Computed values

We ran PBE+U on KNiGaF6 (space group Imma) and found that its largest local magnetic moment (spin contribution) is 1.840 μ_B.
When rhombohedral Sn5Ge6Si3 (space group R3m) (ε_biax = -1.5% in the (0001) plane) is calculated with GFN1-xTB (tight binding), the E(ε) − E(0) is 4.089 meV atom⁻¹ and the average in-plane stress (σxx + σyy)/2 (tensile > 0) is -1.704 GPa.
We ran SevenNet-l3i5 (machine-learned potential) on trigonal Nb4BPSe2 (space group P-3m1) (remark: doubtful: it relaxed to a cell whose proportions differ from the given one's by over 8%) and found that its Hill shear modulus is 40.41 GPa, its VRH Young's modulus is 110.2 GPa, its C11 is 171.2 GPa, its C12 is 89.13 GPa, its C13 is 129.0 GPa and its C33 is 216.8 GPa.
When tetragonal ordered Sc0.6In0.4N (space group I4/mmm) is calculated with PBE, the conduction-band effective mass is 0.27 m_e.
We ran PBE on orthorhombic ReCrO4 (rhenium chromium oxide) (space group Immm) and found that its unit-cell edge length a is 5.658 Å, its cell length b is 6.564 Å, its lattice parameter c is 6.805 Å, its volumetric mass density is 7.943 g cm⁻³, its mean nearest-neighbour distance is 1.931 Å and its d_min(Cr–first shell) is 1.882 Å.
We ran AM05 on trigonal Al2NP (space group P3m1) and found that its atomic volume is 14.9 Å³ per atom.
When orthorhombic ordered Zr0.5Ti0.5Si (space group Pmc21) (ε_biax = -1.2% in the (001) plane) is calculated with PBEsol, the unit-cell edge length a is 3.656 Å, the cell length b is 5.077 Å, the lattice parameter c is 6.812 Å, the volumetric mass density is 5.129 g cm⁻³, the mean nearest-neighbour distance is 2.511 Å and the d_min(Si–first shell) is 2.401 Å.
We ran HSE06@PBE on rhombohedral InAlO3 (indium aluminum oxide) (space group R3c) and found that its calculated Eg is 4.03 eV.